First-principles data

HSE06 hybrid DFT run on orthorhombic Sr2Cu3O5 [Cmmm, orthorhombic], Rb incorporated on the Sr sublattice, 1 in every 8 substituted (remark: doubtful: it includes the strain energy of another functional's geometry) finished: substitutional energy = 4.13 eV
rMS-RPBEl run on monoclinic RaAs3 [C2/m, monoclinic], Rb incorporated on the Ra sublattice, 1 in every 8 substituted (remark: doubtful: it includes the strain energy of another functional's geometry) finished: substitutional energy = 1.42 eV
GGA-PBEsol run on MgCr3VS8 [R3m], Sn substituting for Cr, 1 in 6 finished: substitutional energy = 0.77 eV
r2SCAN meta-GGA run on Ti3InN [C2/m], Si substituting for In, 1 in 6 finished: substitutional energy = -0.68 eV
GGA-PBEsol run on chalcopyrite AgGaSe2, Cu incorporated on the Ga sublattice, 1 in every 8 substituted (remark: doubtful) finished: substitutional energy = 1.80 eV
N12 run on rhombohedral Cd2HgO3 [R-3m, rhombohedral], Tl incorporated on the Cd sublattice, 1 in every 8 substituted finished: substitutional energy = 0.85 eV
GAM run on tetragonal SrY2Sn9 [P4/mmm, tetragonal], Sc incorporated on the Y sublattice, 1 in every 4 substituted (remark: doubtful: it includes the strain energy of another functional's geometry) finished: substitutional energy = 0.58 eV
GGA-PBEsol run on alpha′-Ag3In [Pm-3m], Bi substituting for In, 1 in 8 (remark: doubtful) finished: substitutional energy = 0.65 eV